{"compound": "layer of adsorbed SiH on the Si-terminated PtSi(011) slab (axes labelled so that b < a < c)", "system": "1.58 nm² cell", "method": "rev-vdW-DF2", "remark": "not checked against measurements; the surface itself rearranges; a forced packing, past saturation", "mean formation energy per adsorbate (12.7 per nm², against SiH4(g) and H2(g)) [eV]": -0.07}
{"compound": "N(CH3)2 adlayer on Si-terminated Mo3Si(110)", "system": "1.35 nm² cell", "method": "RPBE//rev-vdW-DF2", "remark": "not checked against measurements", "mean formation energy per adsorbate (5.2 per nm², against CH4(g), NH3(g) and H2(g)) [eV]": 2.74, "mean formation energy per adsorbate (5.9 per nm², against CH4(g), NH3(g) and H2(g)) [eV]": 3.00}
{"compound": "NH2 adlayer on Si-terminated TiSi2 (C54) (111)", "system": "1.36 nm² cell", "method": "optB88-vdW//rev-vdW-DF2", "remark": "not checked against measurements; the surface itself rearranges; may be far too high, as forms that rebuild the surface were set aside", "mean formation energy per adsorbate (11.7 per nm², against NH3(g) and H2(g)) [eV]": -0.54, "mean formation energy per adsorbate (13.2 per nm², against NH3(g) and H2(g)) [eV]": -0.47, "mean formation energy per adsorbate (15.4 per nm², against NH3(g) and H2(g)) [eV]": -0.31}
{"compound": "an adlayer of Cp on Si-terminated TiSi(210) (axes b < c < a)", "system": "0.97 nm² cell", "method": "rev-vdW-DF2", "remark": "not checked against measurements; a forced packing, past saturation", "mean formation energy per adsorbate (5.1 per nm², against CH4(g) and H2(g)) [eV]": 5.93}